- NiSrSiN (#129), C dopant on a N site, 1 of 8 replaced: GAM density of states within about 0.4 eV of the Fermi level 0.356 states/eV per atom
- WMo2O6 (P42/mnm), (100) surface, 7.4 Å film: PBEsol surface energy 1.58 J/m2
- Ga8P5As3 (R3m), neutral As-on-Ga antisite (site 2 of 8), 48-atom cell, from the pure elements: HSE06 (remark: doubtful: it includes the strain energy of another functional's geometry) formation energy 2.79 eV
- Sr4SSe3 (P2/c), Te substituting for Se (site 3 of 3), 1 in 12: GAM calculated widest gap near the Fermi level 2.345 eV, calculated gap between filled and empty levels 2.345 eV